At the ωB97M-V//ωB97X-D3(BJ) level, the gas-phase ion-pair formation e⁻ + InMe2(NCO) → InMe2⁺ + NCO⁻ + e⁻ (remark: not checked against measurements) shows a 0 K thermochemical limit for the reaction of 6.51 eV. At the LAK on r2SCAN geometries level, an O atom (bonded to 1 Ga and 3 Zn at 1.89 to 2.08 Å) in amorphous Ga-Zn oxide (Ga:Zn = 1:5) (defect-free, quenched sample 2) (remark: such values missed their lab check; a learned potential made the glass) shows a nuclear quadrupole coupling constant C_Q of ¹⁷O of -2.13 MHz. At the PBEsol level, the Σ17 (223) symmetric grain boundary with tilt axis [1-10] in fcc-Au (remark: not checked against measurements; the work of separation may be too high) shows a W<sub>sep</sub> (work of separation) of 1.81 J/m². According to CCSD(T)//ωB97X-D3(BJ), the reaction Al(SiH<sub>3</sub>)Cl(g) + e⁻ → AlCl⁻(g) + SiH<sub>3</sub>(g) (remark: not checked against measurements) has a 0 K thermochemical limit for the reaction of 0.84 eV. At the PBEsol level, V migration by the interstitial mechanism in monoclinic HfO2 in P21/c (path: the lowest for long-range travel along one line, charge +2) (remark: a rival form or path lies close; not checked against measurements) shows a migration volume ΔV<sub>m</sub> = ∂E<sub>m</sub>/∂P of 9.6 Å^3. At the a collision-limit estimate on ωB97M-V//PBE0-D3(BJ) level, the gas-phase reaction MnCp(C2Me2)(CO)2 → MnCp(CO)2 + butyne (C2Me2: 2-butyne, butyne: 2-butyne) (remark: not checked against measurements; unsure, as CCSD(T) disagrees; a ground state's spin is unsure) shows a log10 of an upper bound on the high-pressure rate constant in s⁻¹ at 200 °C of 8.4, a log10 of an upper bound on the high-pressure rate constant in s⁻¹ at 300 °C of 10.4 and a log10 of an upper bound on the high-pressure rate constant in s⁻¹ at 400 °C of 11.8. According to r2SCAN+rVV10, wurtzite GaN with Er on 8.33% of the cation sites (stress-free, one quasi-random Ga44Er4N48 cell) has a mean BEC of Ga perpendicular to c of 2.66 e, an average Born effective charge of Ga along the c axis of 2.78 e, a mean BEC of Er perpendicular to c of 2.99 e, an average Born effective charge of Er along the c axis of 3.31 e, a mean BEC of N perpendicular to c of -2.68 e and an average Born effective charge of N along the c axis of -2.82 e. At the HSE06 level, the (Zn<sub>Ga</sub> + N<sub>O</sub>) complex in IGZO (InGaZnO<sub>4</sub>) in No. 10 (Ga and Zn ordered in rows, charge +1, spin 1/2, on the O site with 2 Ga and 2 Zn at a mean 1.99 Å, about Cs symmetry, nucleus: Zn with 4 O at 1.91 to 2.01 Å, part of the defect, 3.16 Å from the atom with the most spin) (remark: this charge is never the stable one) shows a ⁶⁷Zn quadrupolar coupling constant C<sub>Q</sub> of 10.2 MHz, an EFG asymmetry parameter η of 0.47 and a Voronoi spin population of the atom of 0.000 electrons. At the RPBE level, Mg<sub>Al</sub> in L12 scandium trialuminide (remark: not checked against measurements) shows a lowest principal elastic dipole moment (positive sign: defect expands the lattice) of 3.1 eV, a middle principal value of the elastic dipole tensor P<sub>ij</sub> (positive = expands the crystal) of 3.3 eV and a highest principal component of the elastic dipole tensor, P<sub>max</sub> (positive for expansion of the host) of 3.3 eV. According to LDA, lead metastannate (PbSnO<sub>3</sub>) in No. 161 (remark: not checked against measurements; the cell is polar, so this may be a frozen ferroelectric's response) has a total (electronic + ionic) dielectric constant (at 0 K) of 50. According to r²SCAN, Pca2₁ HfO<sub>2</sub> with 6.25% La on cation sites and 3.12% F on anion sites (no applied stress, one SQS realization with cell contents Hf<sub>30</sub>La<sub>2</sub>O<sub>62</sub>F<sub>2</sub>) (remark: not checked against measurements) has a ⟨ε<sub>∞</sub>⟩ of 4.63. At the LDA on r2SCAN+rVV10 geometries level, a slab model of the orthorhombic Pca21 Hf<sub>0.5</sub>Zr<sub>0.5</sub>O<sub>2</sub> (011) surface (free-standing, 8 cation layers) (polar axis c, Hf and Zr in alternate planes, at +1.5% biaxial strain, with 1 × (OH⁻ added on the positive face and H⁺ added on the negative face) per 39 Å² cell) (remark: not checked against measurements; sensitive to the arrangement of H) shows a vacuum level of the positively polarized surface relative to the negatively polarized surface of 1.26 eV.